Task: estimate the r2SCAN+rVV10 shifted to the HSE06 gap result for PrSCl (P21/c).
Answer: long-wavelength refractive index 2.15, ion-clamped dielectric constant 4.61, RI at 589 nm 2.23, long-wavelength Δn 0.141, birefringence at 589 nm 0.175 and Abbe number (νd) 18

Task: estimate the r2SCAN+U+rVV10 shifted to the HSE06 gap result for monoclinic Fe2RhCl8 (#8).
Answer: long-wavelength refractive index 2.15, ion-clamped dielectric constant 4.64, RI at 589 nm 2.45, long-wavelength Δn 0.284, birefringence at 589 nm 0.510 and photon energy hν at the 1 per micron onset of direct absorption 1.39 eV

Q: What does r2SCAN+rVV10 shifted to the HSE06 gap give for monoclinic K3Pm2AcSe6 (#12)?
A: The long-wavelength refractive index is 2.25, the ion-clamped dielectric constant is 5.06, the RI at 589 nm is 2.39, the long-wavelength Δn is 0.122, the birefringence at 589 nm is 0.164 and the Abbe number (νd) is 11.

Task: estimate the r2SCAN shifted to the HSE06 gap result for cubic AgAlCr4Se8 (#216).
Answer: long-wavelength refractive index 3.09, ion-clamped dielectric constant 9.52, RI at 589 nm 3.88, photon energy hν at the 1 per micron onset of direct absorption 1.77 eV, theoretical E_onset − Eg 0.42 eV and photon energy hν at the 10 per micron onset of direct absorption 1.94 eV